DFT results

[r²SCAN] amorphous ternary oxide containing indium and zinc in a mole ratio of 1 to 5, O atom (bonded to 1 In and 3 Zn; 3.56 Å from the defect) at an O vacancy (charge +2; the missing O was bonded to 3 In and 1 Zn; nearest metals In at 2.3 Å, In at 2.4 Å, In at 2.7 Å, Zn at 2.8 Å and Zn at 3.2 Å) (remark: not checked against measurements; a learned potential made the glass; without the cell's charged background, about 0.2 eV higher per unit of positive charge; with the core hole its sign may differ): initial-state ΔBE(O 1s) vs. the O mean in the defect-free film = 0.98 eV, initial-state O 1s core-level binding energy shift relative to the same atom in the defect-free structure = 0.23 eV
[r²SCAN] amorphous 2:3:1 indium-gallium-zinc oxide, O atom (bonded to 1 In and 2 Ga; 2.99 Å from the defect) at interstitial H (charge -1; as H on metal; nearest metals In at 1.9 Å, In at 1.9 Å, In at 2.8 Å, Ga at 3.0 Å and Ga at 3.1 Å) (remark: not checked against measurements; a learned potential made the glass; usually not the lowest form at this charge; includes a lasting rearrangement of the glass; without the cell's charged background, about 0.2 eV higher per unit of positive charge; with the core hole its sign may differ): initial-state ΔBE(O 1s) vs. the O mean in the defect-free film = -0.36 eV, initial-state O 1s core-level binding energy shift relative to the same atom in the defect-free structure = -0.10 eV
[r²SCAN] amorphous In-Ga-Zn oxide (In:Ga:Zn = 3:1:1), O atom (neighbours Ga at 1.90 Å (which has 4 O), In at 2.15 Å (5 O), In at 2.32 Å (6 O), In at 2.32 Å (6 O); 2.04 Å from the defect) at an O vacancy (charge +2; the missing O was bonded to 2 In and 1 Ga; nearest metals Ga at 1.8 Å, In at 2.0 Å, In at 2.5 Å, In at 3.4 Å and Zn at 3.5 Å) (remark: not checked against measurements; a learned potential made the glass; includes a lasting rearrangement of the glass; without the cell's charged background, about 0.2 eV higher per unit of positive charge; with the core hole its sign may differ): initial-state ΔBE(O 1s) vs. the O mean in the defect-free film = 0.77 eV, initial-state O 1s core-level binding energy shift relative to the same atom in the defect-free structure = 0.95 eV
[r²SCAN] amorphous 1:3:6 indium-gallium-zinc oxide, O atom (bonded to 1 Ga and 2 Zn; 3.84 Å from the defect) at interstitial H (charge +1; as a hydroxyl; nearest metals Zn at 2.3 Å, Zn at 2.4 Å, Zn at 2.5 Å, Ga at 2.8 Å and Zn at 2.8 Å) (remark: not checked against measurements; a learned potential made the glass; without the cell's charged background, about 0.2 eV higher per unit of positive charge; with the core hole its sign may differ): initial-state ΔBE(O 1s) vs. the O mean in the defect-free film = -0.49 eV, initial-state O 1s core-level binding energy shift relative to the same atom in the defect-free structure = 0.09 eV